Computed values

* Ba4PC in P2/m: BEEF-vdW N(E) within ~0.2 eV of EF 0.782 states/eV per atom
* stannite Cu2HgSnSe4, uniaxially strained by +1.5% along [110], zero transverse strain: r2SCAN mean nearest-neighbor separation 2.485 Å, shortest center-to-vertex distance in the Hg coordination polyhedron 2.698 Å, maximum first-shell bond length around mercury 2.701 Å
* InAlS3 in R3c, uniaxially strained by -3% along [0001]: PBEsol (remark: without LO-TO splitting) highest-frequency Γ mode without LO–TO splitting 379 cm-1
* MgZnGeO4 in Imma: r2SCAN+D3(BJ)-ATM frequency of the highest optical mode at Γ in the computed cell 769.8 cm-1, excess enthalpy over a mechanical mixture of Fd-3m Mg2GeO4 and Fd-3m Zn2GeO4 -3.243 meV atom⁻¹
* ZnSnP2 in P-4m2, under an applied pressure of 2 GPa: r2SCAN relative change in volume ΔV/V0 -2.510 %
* ZrVBr6 in P-31m: optPBE-vdW maximum local spin moment 2.396 μB
* Y2TeS in R-3m: optB88-vdW ΔEf -1.84 eV per atom
* W5Mo4 in I4/mmm: MACE-MPA-0 (machine-learned potential) volume 15.9 Å³/atom
* PdPt3Ag2Ga2 in I4mm: SevenNet-l3i5 (machine-learned potential) isotropic aggregate VS 1.537 km s⁻¹, θD from elastic constants 206.4 K
* Cu2MnI4 in I-42m: HISS theoretical band gap 3.78 eV
* TiNi2Si2 in P4/mbm, keeping the MoNi2Si2 lattice: PBEsol (remark: doubtful) net magnetization 0.04 Bohr magnetons per atom
* BaSrPtGe in R3m: PBEsol ΔEf -0.71 eV per atom